DFT results

We ran RPBE//rev-vdW-DF2 on the AlHF₂ adsorbate on the Al/Rh-terminated RhAl(110) facet (remark: the same calculation in rev-vdW-DF2 missed its lab check on binding energies) and found that its harmonic free energy of adsorption at 10 Pa and 200 °C is -0.76 eV, its harmonic free energy of adsorption at 10 Pa and 300 °C is -0.50 eV and its harmonic free energy of adsorption at 10 Pa and 400 °C is -0.25 eV. We ran RPBE//rev-vdW-DF2 on HN(CH3)2 adsorbed on Si-terminated tetragonal MoSi2(112) (remark: the same calculation in rev-vdW-DF2 missed its lab check on binding energies) and found that its harmonic free energy of adsorption at 10 Pa and 200 °C is 0.63 eV, its harmonic free energy of adsorption at 10 Pa and 300 °C is 0.88 eV and its harmonic free energy of adsorption at 10 Pa and 400 °C is 1.13 eV. When POF₃* on Rh(111) is calculated with optB88-vdW//rev-vdW-DF2 (remark: the same calculation in rev-vdW-DF2 missed its lab check on binding energies; some starts fell apart, so it may be short-lived), the harmonic free energy of adsorption at 10 Pa and 200 °C is 0.73 eV, the harmonic free energy of adsorption at 10 Pa and 300 °C is 0.98 eV and the harmonic free energy of adsorption at 10 Pa and 400 °C is 1.23 eV. We ran optB88-vdW//rev-vdW-DF2 on CH₃ on the Si-terminated C49-TiSi₂(021) surface (a < c < b) (remark: the same calculation in rev-vdW-DF2 missed its lab check on binding energies) and found that its harmonic free energy of adsorption at 10 Pa and 200 °C is -1.38 eV, its harmonic free energy of adsorption at 10 Pa and 300 °C is -1.13 eV and its harmonic free energy of adsorption at 10 Pa and 400 °C is -0.89 eV. We ran optB88-vdW//rev-vdW-DF2 on AlH2F adsorbed on Al-terminated γ-TiAl(110) (remark: the same calculation in rev-vdW-DF2 missed its lab check on binding energies; a bond is so stretched that an adsorbate may be little more than its pieces) and found that its harmonic free energy of adsorption at 10 Pa and 200 °C is -0.63 eV, its harmonic free energy of adsorption at 10 Pa and 300 °C is -0.38 eV and its harmonic free energy of adsorption at 10 Pa and 400 °C is -0.13 eV. When CHCCHCHCCH* on Ru(10-11) is calculated with rev-vdW-DF2 (remark: this method missed its lab check on binding energies), the harmonic free energy of adsorption at 10 Pa and 200 °C is -5.31 eV, the harmonic free energy of adsorption at 10 Pa and 300 °C is -4.98 eV and the harmonic free energy of adsorption at 10 Pa and 400 °C is -4.66 eV. We ran rev-vdW-DF2 on CH₃C(CH₂)OH* on Mo(110) (remark: this method missed its lab check on binding energies) and found that its harmonic free energy of adsorption at 10 Pa and 200 °C is -0.57 eV, its harmonic free energy of adsorption at 10 Pa and 300 °C is -0.28 eV and its harmonic free energy of adsorption at 10 Pa and 400 °C is 0.00 eV. We ran rev-vdW-DF2 on SiH3F adsorbed on Ir(211) (remark: this method missed its lab check on binding energies; some starts fell apart, so it may be short-lived) and found that its harmonic free energy of adsorption at 10 Pa and 200 °C is 0.72 eV, its harmonic free energy of adsorption at 10 Pa and 300 °C is 0.92 eV and its harmonic free energy of adsorption at 10 Pa and 400 °C is 1.12 eV. We ran RPBE//rev-vdW-DF2 on AlF₂I adspecies on the Al termination of Al₃Ti(110) (remark: the same calculation in rev-vdW-DF2 missed its lab check on binding energies) and found that its harmonic free energy of adsorption at 10 Pa and 200 °C is -0.16 eV, its harmonic free energy of adsorption at 10 Pa and 300 °C is 0.11 eV and its harmonic free energy of adsorption at 10 Pa and 400 °C is 0.38 eV. When AlClF2 adsorbed on Al-terminated RuAl(100) is calculated with r²SCAN+rVV10//rev-vdW-DF2 (remark: the same calculation in rev-vdW-DF2 missed its lab check on binding energies), the harmonic free energy of adsorption at 10 Pa and 200 °C is -1.71 eV, the harmonic free energy of adsorption at 10 Pa and 300 °C is -1.44 eV and the harmonic free energy of adsorption at 10 Pa and 400 °C is -1.17 eV. We ran r²SCAN+rVV10//rev-vdW-DF2 on AlH2(N(CH3)2) adsorbed on Al-terminated θ-CuAl2(001) (remark: the same calculation in rev-vdW-DF2 missed its lab check on binding energies; some starts fell apart, so it may be short-lived) and found that its harmonic free energy of adsorption at 10 Pa and 200 °C is -1.16 eV, its harmonic free energy of adsorption at 10 Pa and 300 °C is -0.88 eV and its harmonic free energy of adsorption at 10 Pa and 400 °C is -0.60 eV. We ran RPBE//rev-vdW-DF2 on CH3NH2 adsorbed on W(110) (remark: the same calculation in rev-vdW-DF2 missed its lab check on binding energies) and found that its harmonic free energy of adsorption at 10 Pa and 200 °C is 0.49 eV, its harmonic free energy of adsorption at 10 Pa and 300 °C is 0.74 eV and its harmonic free energy of adsorption at 10 Pa and 400 °C is 0.98 eV.